BiSbTe3 (space group P2/m, #10), tellurium-site selenium, site 1e of an ordered alloy, neighbours 2×Sb and 4×Bi, ⟨d⟩ = 3.23 Å, all Δμ = 0 (elemental references) / rev-vdW-DF2 with HSE06 band edges (remark: an unsure finite-size correction; not checked against measurements) / energy of defect formation with the Fermi level at the gap centre -0.24 eV / most stable charge state with the Fermi level at midgap 0.00 e
wz-GaN alloyed with P at an anion fraction of 4.17%, stress-free conditions, Ga48P2N46 computational cell, 48 formula units reversing polarization by the lowest-barrier unconstrained path located / PBEsol (remark: not checked against measurements) / transition-state energy for polarization switching, relative to the initial polar state 111.3 meV per formula unit
an extra V atom in amorphous Si3N4, charge +3, Fermi level at mid-gap, mean over cells' lowest sites / DD-PBE0 on r2SCAN geometries (remark: not checked against measurements; a learned potential made the glass; the guest binds to a flaw of the glass in some cells) / solution energy (atomic V reference) -2.69 eV
NiAl (space group Pm-3m, #221), potassium diffusion by exchange with a vacancy, Al-site species + V_Al pair, chemical-potential range cut off by elemental precipitation or spontaneous vacancies, stability against other compounds not imposed / optB86b-vdW on r2SCAN geometries (remark: the same calculation in r2SCAN missed its lab check; diffusion in real samples may be far faster) / diffusion activation energy at the equilibrium vacancy concentration under Ni-rich conditions 2.20 eV / diffusion activation energy at the equilibrium vacancy concentration under Al-rich conditions 3.27 eV
aqueous [Ce(CO3)(H2O)7]⁺, capped square antiprismatic, doublet, ligand bound by 2 O; ligand, in any protonation state: carbonate / B3LYP-D4/C-PCM with no outer waters / harmonic wavenumber of the highest-frequency mode 3842 1/cm
HfZrO4 (space group Pc, #7), complex of hafnium-site scandium and oxygen-site carbon, polar orthorhombic phase, Hf and Zr in alternate (001) planes, charge 0, spin 1/2, on the O site with 2 Hf and 1 Zr at a mean 2.11 Å, about C1 symmetry, nucleus: O with 2 Zr at 2.12 to 2.25 Å, 1 Sc at 2.14 Å and 1 Hf at 2.21 Å, 2.75 Å from the atom with the most spin / HSE06 (remark: this charge is never the stable one) / net p-electron spin within the atom's projector augmented-wave sphere 0.022 electrons
bare MgO film surface, (100) orientation, reaction WF6 → WF5* + F* (dissociative adsorption), cell cross-section 1.41 nm² parallel to the surface / ωB97M-V//r2SCAN+rVV10 (remark: r2SCAN+rVV10 missed its lab check on barriers) / transition-state energy relative to the adsorbed state 1.32 eV / ETS relative to separated reactants -0.88 eV / backward reaction barrier 2.37 eV
WC (space group P-6m2, #187), osmium diffusion by exchange with a vacancy, C-site species + V_C pair, chemical-potential range cut off by elemental precipitation or spontaneous vacancies, stability against other compounds not imposed / PBEsol on r2SCAN geometries (remark: the same calculation in r2SCAN missed its lab check; an upper bound; diffusion in real samples may be far faster) / diffusion activation energy at the equilibrium vacancy concentration under W-rich conditions 4.43 eV / diffusion activation energy at the equilibrium vacancy concentration under C-rich conditions 4.92 eV
a 6-atom Fe cluster on bare wurtzite ZnO(10-10) / r2SCAN+rVV10 (remark: this method missed its lab check; reactions weren't searched for, so a lower one may exist) / relative energy of the surface-bond-cleaving geometry versus the lowest-lying intact geometry -0.63 eV
bare (111)-oriented Rh, band of the C-H stretch of CH3 bonded to C (mixed with the C-H stretch of CH2 bonded to C and two Rh; the higher in wavenumber of 2 such; one mode per cell) at the reacting site before the step Et* + H* → C2H6 (earlier: C2H6 dissociates at a bond to H), cell covering 1.0 square nanometres / r2SCAN+rVV10 (remark: such values missed their lab check in r2SCAN+rVV10) / ν̃_harm 3000 1/cm / Morse estimate of the anharmonic vibrational wave number 2869 1/cm / harmonic wavenumber after deuteration (H → D) 2190 1/cm
fluorinated monoclinic HfO2(001) with 7.6 × 10¹⁴ bridging F atoms/cm², surface Hf atom (bonded to 4 O and 2 F, and to O of the adsorbate; 1.0 Å below the adsorbate-free surface's top heavy atom) beside intact adsorbed iPrOH, θ = 0.95 nm⁻² / r2SCAN ΔSCF on r2SCAN+rVV10 geometries (remark: its lab check passed, but had no case like this; one of several forms of this termination; the surface is metastable, as it has a lower form; its calibration, in a metal, may not carry over; less sure for a transition metal in a compound) / binding energy Eb of the hafnium 4f7/2 level with respect to the vacuum level of the surface without adsorbates (calibrated to one measured line) 22.69 eV
rutile SnO2, tin-site gold, most stable configuration of each charge state / HSE06 (remark: not checked against measurements) / (+1/0) charge transition level above the VBM 1.91 eV / pressure derivative of the (+1/0) level position above the valence-band maximum 20 meV/GPa / rate of change with pressure of EC − ET for the (+1/0) level 35 meV/GPa